Simulation summary

crystal; symmetry; case; method; remark; γ_surf [J/m^2]
Cu23 Pt1 Y6 Zn6(10-10); P3m1; -; DFT (PBEsol); -; 1.65
Li1 S2 Sb1(001); C2/m; -; r2SCAN+D4; -; 0.19
Bi1 O6 Te1 Y1(101); P212121; -; r2SCAN meta-GGA; -; 0.88
Er4Mg3Si2; Cmmm; (010) surface; r2SCAN meta-GGA; -; 1.12
V2SiO4; Fd-3m; (100) surface; r2SCAN+U; may be polar; 1.73
Al1 Os1 Sb1(111); Cmce; -; r2SCAN+rVV10; -; 1.07
Ge1 Se1 Sn1 Te1(110); Pmc21; -; r2SCAN+rVV10; perhaps lowered by a distortion; 0.36
SnP2N4; Cmm2; (310) surface; r2SCAN+rVV10; may be polar; 1.69
Re1 W3 Zr2(10-11); R-3m; -; r2SCAN meta-GGA; -; 3.23
Ag1 O6 Ru1 Ti1(100); Cmmm; -; r2SCAN meta-GGA; -; 0.69
thallium indium diselenide(110); C2/c; -; r2SCAN+rVV10; perhaps lowered by a distortion; 0.38
Nb2 Se4 Sr1(001); P212121; -; r2SCAN+rVV10; -; 0.88
Ba1 Ca1 Cs1 H3 S1(001); I4mm; -; r2SCAN meta-GGA; may be polar; 0.33
Be1 Na2 Se4 Si1(301); I-4; -; r2SCAN meta-GGA; -; 0.36
Co1 Tc3(101); Pmm2; -; r2SCAN meta-GGA; -; 2.72
C2 K1 O6 Sc1(10-14); R-3c; -; r2SCAN meta-GGA; -; 0.48